Relaxed structures from a DFT study of C on an inner site of N in free-standing monolayer MoSi2N4

They can include metastable forms and reference structures, such as a clean host or a free molecule. Learned potentials proposed many of the starting structures, and made any amorphous part.

A slab (CMo36N143Si72, charge +2, net moment 1 μB), relaxed in r2SCAN+rVV10:
252
Lattice="17.3378 0 0 -8.6689 15.015 0 0 0 23" pbc="T T F"
N 1.447 0.833 8.015
N 4.337 0.833 8.015
N 7.225 0.834 8.018
N 10.113 0.834 8.02
N 13.001 0.833 8.017
N 15.891 0.833 8.013
N 0 3.339 8.014
N 2.889 3.336 8.02
N 5.779 3.336 8.021
N 8.669 3.337 8.019
N 11.559 3.336 8.019
N 14.449 3.336 8.025
N -1.445 5.842 8.016
N 1.445 5.841 8.018
N 4.334 5.839 8.02
N 7.224 5.839 8.018
N 10.114 5.839 8.02
N 13.004 5.839 8.02
N -2.89 8.342 8.02
N 0 8.343 8.018
N 2.889 8.342 8.018
N 5.779 8.342 8.02
N 8.669 8.342 8.019
N 11.559 8.342 8.018
N -4.334 10.844 8.018
N -1.444 10.844 8.017
N 1.445 10.844 8.02
N 4.334 10.844 8.019
N 7.224 10.845 8.019
N 10.114 10.845 8.021
N -5.777 13.345 8.014
N -2.889 13.346 8.019
N 0 13.346 8.018
N 2.888 13.346 8.017
N 5.778 13.346 8.018
N 8.668 13.348 8.022
Si -0.001 1.668 8.492
Si 2.891 1.667 8.498
Si 5.779 1.667 8.498
Si 8.669 1.668 8.498
Si 11.559 1.668 8.499
Si 14.448 1.665 8.502
Si -1.443 4.173 8.501
Si 1.443 4.172 8.501
Si 4.333 4.17 8.5
Si 7.224 4.171 8.498
Si 10.114 4.17 8.498
Si 13.004 4.17 8.5
Si -2.889 6.673 8.498
Si 0 6.674 8.498
Si 2.889 6.674 8.498
Si 5.779 6.673 8.498
Si 8.668 6.673 8.498
Si 11.559 6.673 8.498
Si -4.335 9.176 8.498
Si -1.444 9.176 8.498
Si 1.445 9.176 8.498
Si 4.334 9.176 8.498
Si 7.224 9.177 8.498
Si 10.114 9.176 8.498
Si -5.778 11.679 8.498
Si -2.889 11.678 8.497
Si 0 11.678 8.498
Si 2.889 11.679 8.498
Si 5.779 11.679 8.498
Si 8.668 11.68 8.5
Si -7.222 14.181 8.498
Si -4.334 14.18 8.498
Si -1.444 14.181 8.498
Si 1.445 14.18 8.498
Si 4.333 14.18 8.498
Si 7.222 14.182 8.502
N -0.005 1.669 10.23
N 2.904 1.662 10.239
N 5.783 1.663 10.242
N 8.666 1.668 10.241
N 11.557 1.669 10.242
N 14.439 1.651 10.243
N -1.437 4.191 10.241
N 1.443 4.179 10.242
N 4.331 4.172 10.243
N 7.226 4.173 10.241
N 10.114 4.168 10.241
N 13 4.171 10.243
N -2.889 6.674 10.242
N -0.003 6.679 10.242
N 2.891 6.679 10.242
N 5.78 6.671 10.241
N 8.666 6.674 10.241
N 11.56 6.676 10.241
N -4.337 9.177 10.241
N -1.443 9.18 10.241
N 1.445 9.175 10.241
N 4.331 9.177 10.241
N 7.225 9.178 10.241
N 10.115 9.173 10.241
N -5.774 11.679 10.242
N -2.887 11.675 10.24
N -0.003 11.679 10.241
N 2.889 11.68 10.241
N 5.777 11.674 10.242
N 8.665 11.679 10.243
N -7.207 14.172 10.238
N -4.334 14.179 10.242
N -1.442 14.182 10.241
N 1.444 14.177 10.241
N 4.326 14.179 10.242
N 7.214 14.181 10.243
Mo 8.67 -0.001 11.482
Mo 11.554 0 11.482
Mo -1.447 2.508 11.478
Mo 1.449 2.499 11.473
Mo 4.339 2.5 11.481
Mo 7.224 2.503 11.481
Mo 10.111 2.5 11.481
Mo 13.002 2.5 11.482
Mo -2.89 5.007 11.481
Mo -0.001 5.016 11.484
Mo 2.886 5.01 11.481
Mo 5.78 5.003 11.481
Mo 8.67 5.005 11.481
Mo 11.558 5.006 11.481
Mo -4.334 7.51 11.481
Mo -1.446 7.513 11.482
Mo 1.446 7.509 11.482
Mo 4.335 7.51 11.481
Mo 7.223 7.509 11.481
Mo 10.113 7.506 11.481
Mo -5.779 10.01 11.481
Mo -2.888 10.009 11.481
Mo 0.001 10.012 11.482
Mo 2.887 10.012 11.482
Mo 5.776 10.007 11.481
Mo 8.671 10.01 11.481
Mo -7.221 12.51 11.48
Mo -4.329 12.51 11.481
Mo -1.445 12.513 11.482
Mo 1.442 12.51 11.482
Mo 4.334 12.51 11.482
Mo 7.219 12.514 11.482
Mo -8.66 15.012 11.475
Mo -5.777 15.013 11.483
Mo -2.886 15.012 11.482
Mo 5.766 15.008 11.485
C -0.015 1.671 12.699
N 2.895 1.668 12.724
N 5.784 1.664 12.72
N 8.666 1.669 12.722
N 11.557 1.67 12.721
N 14.443 1.66 12.723
N -1.441 4.181 12.724
N 1.446 4.171 12.721
N 4.331 4.171 12.719
N 7.226 4.173 12.721
N 10.114 4.168 12.721
N 13 4.172 12.72
N -2.889 6.674 12.72
N -0.004 6.68 12.723
N 2.892 6.679 12.721
N 5.78 6.671 12.72
N 8.666 6.674 12.721
N 11.56 6.676 12.721
N -4.337 9.176 12.721
N -1.443 9.18 12.722
N 1.445 9.175 12.722
N 4.331 9.176 12.722
N 7.226 9.178 12.72
N 10.115 9.173 12.721
N -5.774 11.678 12.72
N -2.887 11.675 12.722
N -0.003 11.679 12.723
N 2.889 11.68 12.722
N 5.777 11.673 12.721
N 8.665 11.679 12.719
N -7.217 14.176 12.725
N -4.334 14.179 12.721
N -1.442 14.182 12.722
N 1.444 14.177 12.723
N 4.325 14.178 12.724
N 7.222 14.182 12.721
Si -0.001 1.668 14.504
Si 2.885 1.665 14.469
Si 5.778 1.667 14.465
Si 8.668 1.668 14.465
Si 11.559 1.668 14.465
Si 14.452 1.664 14.469
Si -1.439 4.169 14.469
Si 1.439 4.168 14.467
Si 4.331 4.169 14.463
Si 7.223 4.171 14.464
Si 10.114 4.17 14.464
Si 13.006 4.169 14.464
Si -2.889 6.673 14.464
Si 0 6.674 14.467
Si 2.889 6.673 14.465
Si 5.778 6.672 14.464
Si 8.668 6.673 14.464
Si 11.559 6.673 14.464
Si -4.335 9.176 14.464
Si -1.445 9.176 14.466
Si 1.445 9.176 14.466
Si 4.334 9.176 14.465
Si 7.224 9.177 14.464
Si 10.114 9.176 14.464
Si -5.779 11.68 14.464
Si -2.889 11.678 14.466
Si -0.001 11.678 14.466
Si 2.889 11.679 14.466
Si 5.779 11.679 14.465
Si 8.668 11.682 14.463
Si -7.223 14.186 14.47
Si -4.335 14.181 14.466
Si -1.445 14.181 14.466
Si 1.444 14.18 14.467
Si 4.333 14.18 14.468
Si 7.223 14.187 14.467
N 4.337 0.833 14.944
N 7.224 0.834 14.945
N 10.113 0.834 14.943
N 13 0.833 14.945
N 2.889 3.336 14.944
N 5.778 3.336 14.941
N 8.669 3.337 14.943
N 11.559 3.337 14.943
N 14.449 3.336 14.942
N -1.446 5.842 14.945
N 1.446 5.842 14.942
N 4.334 5.839 14.942
N 7.224 5.839 14.943
N 10.114 5.839 14.942
N 13.004 5.839 14.942
N -2.89 8.342 14.942
N 0 8.343 14.946
N 2.89 8.342 14.945
N 5.779 8.341 14.942
N 8.669 8.342 14.943
N 11.558 8.342 14.944
N -4.334 10.844 14.944
N -1.445 10.844 14.946
N 1.444 10.844 14.944
N 4.334 10.844 14.944
N 7.224 10.845 14.943
N 10.113 10.845 14.94
N -5.777 13.344 14.946
N -2.889 13.346 14.944
N 0 13.346 14.946
N 2.888 13.346 14.947
N 5.777 13.345 14.943
N 8.668 13.348 14.943
N 1.456 0.827 14.984
N 15.88 0.826 14.987
N 0 3.351 14.985

A slab (CMo36N143Si72, charge +1), relaxed in r2SCAN+rVV10:
252
Lattice="17.3378 0 0 -8.6689 15.015 0 0 0 23" pbc="T T F"
N 1.447 0.833 8.012
N 4.336 0.833 8.013
N 7.224 0.834 8.015
N 10.113 0.834 8.015
N 13.001 0.833 8.013
N 15.89 0.833 8.011
N 0 3.34 8.011
N 2.888 3.336 8.02
N 5.779 3.336 8.017
N 8.669 3.337 8.016
N 11.559 3.336 8.017
N 14.449 3.336 8.02
N -1.445 5.842 8.013
N 1.445 5.842 8.013
N 4.334 5.839 8.017
N 7.224 5.839 8.016
N 10.114 5.839 8.016
N 13.004 5.839 8.017
N -2.89 8.342 8.015
N 0 8.343 8.015
N 2.889 8.342 8.015
N 5.779 8.342 8.016
N 8.669 8.342 8.016
N 11.558 8.342 8.016
N -4.334 10.844 8.015
N -1.445 10.844 8.014
N 1.444 10.844 8.014
N 4.334 10.844 8.015
N 7.224 10.845 8.017
N 10.114 10.845 8.017
N -5.777 13.346 8.013
N -2.888 13.346 8.015
N 0 13.346 8.014
N 2.888 13.346 8.015
N 5.777 13.346 8.013
N 8.669 13.348 8.019
Si 0 1.668 8.497
Si 2.89 1.666 8.507
Si 5.779 1.667 8.503
Si 8.669 1.668 8.502
Si 11.559 1.667 8.503
Si 14.448 1.666 8.507
Si -1.443 4.172 8.507
Si 1.443 4.172 8.507
Si 4.332 4.17 8.505
Si 7.223 4.17 8.503
Si 10.114 4.17 8.503
Si 13.005 4.17 8.505
Si -2.889 6.674 8.503
Si 0 6.674 8.502
Si 2.888 6.674 8.503
Si 5.778 6.673 8.503
Si 8.669 6.673 8.502
Si 11.559 6.673 8.503
Si -4.334 9.176 8.502
Si -1.445 9.176 8.502
Si 1.444 9.176 8.502
Si 4.334 9.176 8.502
Si 7.224 9.177 8.503
Si 10.114 9.177 8.503
Si -5.779 11.679 8.502
Si -2.889 11.678 8.502
Si 0 11.678 8.502
Si 2.889 11.678 8.502
Si 5.778 11.679 8.503
Si 8.669 11.681 8.505
Si -7.222 14.182 8.507
Si -4.334 14.18 8.502
Si -1.445 14.181 8.502
Si 1.444 14.181 8.502
Si 4.333 14.18 8.502
Si 7.222 14.182 8.507
N 0 1.668 10.231
N 2.901 1.656 10.243
N 5.782 1.666 10.242
N 8.669 1.667 10.241
N 11.555 1.666 10.242
N 14.436 1.656 10.243
N -1.44 4.187 10.243
N 1.44 4.187 10.243
N 4.334 4.171 10.244
N 7.224 4.17 10.242
N 10.113 4.17 10.242
N 13.003 4.171 10.244
N -2.889 6.677 10.242
N 0 6.681 10.243
N 2.889 6.677 10.242
N 5.779 6.674 10.242
N 8.669 6.673 10.241
N 11.559 6.674 10.242
N -4.334 9.177 10.241
N -1.445 9.179 10.241
N 1.444 9.179 10.241
N 4.333 9.177 10.241
N 7.223 9.176 10.242
N 10.114 9.176 10.241
N -5.776 11.677 10.242
N -2.887 11.677 10.241
N 0 11.678 10.241
N 2.887 11.677 10.241
N 5.775 11.677 10.242
N 8.669 11.679 10.243
N -7.207 14.177 10.243
N -4.328 14.177 10.243
N -1.443 14.179 10.241
N 1.442 14.179 10.241
N 4.328 14.177 10.243
N 7.207 14.177 10.243
Mo 0 -0.001 11.476
Mo -1.446 2.503 11.476
Mo 1.446 2.503 11.476
Mo 4.337 2.499 11.481
Mo 7.225 2.502 11.481
Mo 10.112 2.502 11.481
Mo 13 2.499 11.481
Mo -2.888 5.01 11.481
Mo 0 5.015 11.484
Mo 2.887 5.01 11.481
Mo 5.778 5.004 11.481
Mo 8.669 5.005 11.481
Mo 11.559 5.004 11.481
Mo -4.335 7.509 11.481
Mo -1.445 7.513 11.482
Mo 1.445 7.513 11.482
Mo 4.334 7.509 11.481
Mo 7.224 7.508 11.481
Mo 10.114 7.508 11.481
Mo -5.778 10.009 11.481
Mo -2.888 10.011 11.482
Mo 0 10.012 11.482
Mo 2.888 10.011 11.482
Mo 5.777 10.009 11.481
Mo 8.669 10.011 11.481
Mo -7.219 12.512 11.481
Mo -4.33 12.51 11.482
Mo -1.443 12.512 11.482
Mo 1.443 12.512 11.482
Mo 4.33 12.51 11.482
Mo 7.219 12.512 11.481
Mo -5.771 15.01 11.484
Mo -2.885 15.012 11.482
Mo 0 15.013 11.482
Mo 2.885 15.012 11.482
Mo 5.77 15.01 11.484
C 0 1.668 12.695
N 2.895 1.663 12.722
N 5.783 1.667 12.72
N 8.669 1.668 12.721
N 11.555 1.667 12.72
N 14.443 1.663 12.722
N -1.444 4.178 12.722
N 1.443 4.178 12.722
N 4.334 4.171 12.719
N 7.224 4.171 12.721
N 10.113 4.171 12.721
N 13.003 4.171 12.719
N -2.89 6.678 12.72
N 0 6.682 12.722
N 2.89 6.678 12.72
N 5.779 6.674 12.721
N 8.669 6.673 12.721
N 11.559 6.674 12.72
N -4.334 9.176 12.721
N -1.445 9.179 12.723
N 1.444 9.179 12.723
N 4.334 9.176 12.721
N 7.223 9.176 12.72
N 10.114 9.176 12.72
N -5.776 11.676 12.72
N -2.887 11.677 12.723
N 0 11.678 12.723
N 2.887 11.677 12.723
N 5.775 11.676 12.72
N 8.669 11.679 12.718
N -7.217 14.179 12.722
N -4.327 14.177 12.722
N -1.443 14.179 12.723
N 1.442 14.179 12.723
N 4.327 14.177 12.722
N 7.217 14.179 12.722
Si 0 1.668 14.494
Si 2.884 1.665 14.463
Si 5.778 1.667 14.46
Si 8.669 1.668 14.461
Si 11.559 1.667 14.46
Si 14.453 1.665 14.463
Si -1.439 4.168 14.463
Si 1.439 4.168 14.463
Si 4.331 4.169 14.458
Si 7.223 4.17 14.46
Si 10.115 4.17 14.46
Si 13.007 4.169 14.458
Si -2.889 6.673 14.46
Si 0 6.674 14.463
Si 2.888 6.673 14.46
Si 5.778 6.673 14.46
Si 8.669 6.673 14.46
Si 11.559 6.673 14.46
Si -4.334 9.176 14.461
Si -1.445 9.176 14.462
Si 1.444 9.176 14.462
Si 4.334 9.176 14.461
Si 7.224 9.177 14.46
Si 10.113 9.177 14.46
Si -5.779 11.68 14.46
Si -2.89 11.678 14.462
Si 0 11.678 14.463
Si 2.889 11.679 14.462
Si 5.779 11.68 14.46
Si 8.669 11.683 14.458
Si -7.224 14.188 14.463
Si -4.334 14.181 14.463
Si -1.445 14.181 14.462
Si 1.444 14.181 14.462
Si 4.334 14.181 14.463
Si 7.223 14.188 14.463
N 4.337 0.833 14.947
N 7.225 0.834 14.948
N 10.113 0.834 14.948
N 13 0.833 14.948
N 2.889 3.336 14.946
N 5.778 3.337 14.945
N 8.669 3.337 14.946
N 11.559 3.337 14.945
N 14.448 3.336 14.946
N -1.446 5.842 14.947
N 1.445 5.842 14.947
N 4.334 5.839 14.945
N 7.224 5.839 14.946
N 10.114 5.839 14.946
N 13.003 5.838 14.945
N -2.89 8.342 14.947
N 0 8.343 14.949
N 2.89 8.342 14.947
N 5.779 8.342 14.946
N 8.669 8.342 14.946
N 11.558 8.342 14.946
N -4.334 10.844 14.947
N -1.445 10.844 14.949
N 1.444 10.844 14.949
N 4.334 10.844 14.947
N 7.224 10.845 14.945
N 10.113 10.845 14.945
N -5.777 13.345 14.947
N -2.888 13.346 14.949
N 0 13.347 14.949
N 2.888 13.346 14.949
N 5.777 13.345 14.947
N 8.669 13.348 14.945
N 1.457 0.827 14.988
N 15.88 0.827 14.989
N 0 3.351 14.988

A slab (CMo36N143Si72, charge +1, net moment 2 μB), relaxed in r2SCAN+rVV10:
252
Lattice="17.3378 0 0 -8.6689 15.015 0 0 0 23" pbc="T T F"
N 1.447 0.833 8.008
N 4.337 0.833 8.008
N 7.225 0.834 8.01
N 10.113 0.834 8.012
N 13.001 0.833 8.01
N 15.89 0.833 8.007
N 0 3.339 8.008
N 2.889 3.337 8.013
N 5.779 3.336 8.013
N 8.669 3.337 8.011
N 11.559 3.336 8.012
N 14.449 3.336 8.018
N -1.445 5.842 8.008
N 1.445 5.842 8.01
N 4.334 5.839 8.012
N 7.224 5.839 8.01
N 10.114 5.839 8.012
N 13.004 5.839 8.012
N -2.89 8.342 8.012
N 0 8.343 8.01
N 2.889 8.342 8.01
N 5.779 8.342 8.012
N 8.669 8.342 8.011
N 11.559 8.342 8.01
N -4.334 10.844 8.01
N -1.445 10.844 8.009
N 1.444 10.844 8.012
N 4.334 10.844 8.011
N 7.224 10.844 8.011
N 10.114 10.845 8.013
N -5.776 13.345 8.007
N -2.888 13.346 8.012
N 0 13.346 8.01
N 2.888 13.346 8.01
N 5.777 13.346 8.011
N 8.668 13.347 8.015
Si -0.001 1.669 8.493
Si 2.891 1.667 8.499
Si 5.779 1.667 8.498
Si 8.669 1.668 8.498
Si 11.559 1.668 8.499
Si 14.447 1.666 8.503
Si -1.443 4.173 8.501
Si 1.443 4.172 8.502
Si 4.333 4.171 8.501
Si 7.224 4.171 8.498
Si 10.114 4.17 8.499
Si 13.004 4.17 8.501
Si -2.889 6.674 8.499
Si 0 6.675 8.498
Si 2.889 6.674 8.498
Si 5.779 6.673 8.499
Si 8.668 6.673 8.498
Si 11.559 6.673 8.498
Si -4.335 9.176 8.498
Si -1.445 9.177 8.498
Si 1.445 9.176 8.498
Si 4.334 9.176 8.498
Si 7.224 9.177 8.499
Si 10.114 9.176 8.498
Si -5.778 11.679 8.498
Si -2.889 11.678 8.498
Si 0 11.678 8.498
Si 2.889 11.678 8.499
Si 5.778 11.679 8.499
Si 8.668 11.679 8.501
Si -7.221 14.181 8.499
Si -4.334 14.18 8.498
Si -1.444 14.181 8.498
Si 1.444 14.18 8.498
Si 4.333 14.18 8.498
Si 7.222 14.182 8.503
N -0.006 1.669 10.227
N 2.904 1.663 10.234
N 5.783 1.664 10.238
N 8.666 1.668 10.237
N 11.557 1.669 10.238
N 14.438 1.652 10.239
N -1.437 4.192 10.237
N 1.444 4.179 10.238
N 4.332 4.172 10.239
N 7.226 4.173 10.237
N 10.114 4.168 10.238
N 12.999 4.172 10.239
N -2.889 6.674 10.238
N -0.003 6.679 10.238
N 2.891 6.679 10.238
N 5.78 6.671 10.238
N 8.666 6.674 10.237
N 11.56 6.676 10.237
N -4.337 9.176 10.237
N -1.443 9.18 10.237
N 1.445 9.175 10.238
N 4.331 9.177 10.237
N 7.225 9.178 10.238
N 10.115 9.173 10.237
N -5.775 11.678 10.238
N -2.887 11.675 10.237
N -0.003 11.679 10.237
N 2.889 11.68 10.238
N 5.777 11.674 10.238
N 8.665 11.678 10.239
N -7.207 14.171 10.234
N -4.334 14.179 10.239
N -1.442 14.182 10.237
N 1.444 14.177 10.238
N 4.327 14.179 10.238
N 7.214 14.181 10.24
Mo 2.891 -0.001 11.482
Mo 8.67 -0.001 11.481
Mo 11.555 0 11.481
Mo -1.447 2.508 11.477
Mo 1.451 2.499 11.472
Mo 4.338 2.501 11.48
Mo 7.224 2.503 11.48
Mo 10.111 2.501 11.48
Mo 13.002 2.501 11.481
Mo -2.89 5.006 11.48
Mo -0.001 5.015 11.483
Mo 2.887 5.009 11.48
Mo 5.78 5.004 11.48
Mo 8.67 5.006 11.48
Mo 11.558 5.006 11.48
Mo -4.334 7.509 11.48
Mo -1.446 7.512 11.481
Mo 1.446 7.509 11.481
Mo 4.335 7.51 11.48
Mo 7.223 7.508 11.48
Mo 10.113 7.506 11.48
Mo -5.78 10.01 11.48
Mo -2.889 10.009 11.48
Mo 0.001 10.012 11.481
Mo 2.888 10.011 11.481
Mo 5.776 10.008 11.48
Mo 8.671 10.01 11.48
Mo -7.222 12.51 11.48
Mo -4.33 12.51 11.48
Mo -1.445 12.513 11.48
Mo 1.442 12.51 11.481
Mo 4.334 12.51 11.481
Mo 7.22 12.514 11.481
Mo -8.659 15.011 11.474
Mo -2.886 15.013 11.48
Mo 5.766 15.008 11.484
C -0.017 1.671 12.704
N 2.894 1.669 12.726
N 5.784 1.664 12.722
N 8.666 1.669 12.723
N 11.557 1.67 12.723
N 14.444 1.661 12.725
N -1.442 4.181 12.727
N 1.446 4.17 12.723
N 4.332 4.172 12.72
N 7.226 4.173 12.722
N 10.114 4.169 12.722
N 12.999 4.172 12.721
N -2.89 6.674 12.722
N -0.004 6.679 12.724
N 2.892 6.679 12.723
N 5.78 6.671 12.722
N 8.666 6.674 12.722
N 11.56 6.676 12.722
N -4.337 9.176 12.722
N -1.443 9.18 12.724
N 1.445 9.175 12.723
N 4.332 9.176 12.723
N 7.225 9.178 12.722
N 10.114 9.173 12.722
N -5.774 11.678 12.722
N -2.887 11.675 12.724
N -0.003 11.679 12.724
N 2.889 11.679 12.724
N 5.778 11.673 12.723
N 8.665 11.678 12.721
N -7.218 14.176 12.727
N -4.334 14.179 12.723
N -1.442 14.182 12.724
N 1.444 14.177 12.724
N 4.326 14.178 12.726
N 7.223 14.182 12.723
Si -0.002 1.669 14.503
Si 2.884 1.665 14.467
Si 5.778 1.667 14.462
Si 8.668 1.668 14.462
Si 11.559 1.668 14.462
Si 14.452 1.664 14.466
Si -1.439 4.169 14.468
Si 1.439 4.168 14.465
Si 4.331 4.169 14.46
Si 7.223 4.171 14.462
Si 10.114 4.17 14.461
Si 13.006 4.169 14.461
Si -2.889 6.673 14.462
Si -0.001 6.674 14.465
Si 2.889 6.673 14.462
Si 5.778 6.673 14.461
Si 8.668 6.673 14.462
Si 11.559 6.673 14.462
Si -4.335 9.176 14.462
Si -1.445 9.176 14.464
Si 1.445 9.176 14.463
Si 4.334 9.176 14.463
Si 7.224 9.177 14.461
Si 10.114 9.176 14.461
Si -5.779 11.68 14.462
Si -2.89 11.678 14.463
Si -0.001 11.678 14.464
Si 2.889 11.678 14.463
Si 5.779 11.679 14.463
Si 8.668 11.682 14.46
Si -7.223 14.187 14.468
Si -4.335 14.181 14.464
Si -1.445 14.181 14.463
Si 1.444 14.18 14.464
Si 4.333 14.181 14.466
Si 7.223 14.187 14.465
N 4.337 0.833 14.95
N 7.224 0.834 14.95
N 10.112 0.834 14.949
N 2.889 3.337 14.949
N 5.779 3.337 14.946
N 8.669 3.337 14.949
N 11.558 3.337 14.948
N 14.448 3.336 14.947
N 1.445 5.842 14.948
N 4.334 5.839 14.947
N 7.224 5.839 14.949
N 10.113 5.839 14.947
N 13.003 5.839 14.948
N -2.89 8.343 14.948
N 5.779 8.342 14.947
N 8.669 8.342 14.948
N 11.558 8.342 14.949
N -4.334 10.844 14.949
N 1.444 10.844 14.949
N 4.334 10.844 14.95
N 7.224 10.844 14.948
N 10.113 10.845 14.946
N -2.889 13.346 14.949
N 5.777 13.344 14.948
N 8.668 13.347 14.948
N 1.457 0.827 14.992
N 12.999 0.833 14.95
N 15.879 0.826 14.993
N 0 3.352 14.993
N -1.446 5.843 14.951
N 0 8.344 14.951
N 2.89 8.342 14.95
N -1.445 10.844 14.951
N -5.777 13.344 14.951
N -0.001 13.346 14.951
N 2.887 13.345 14.952
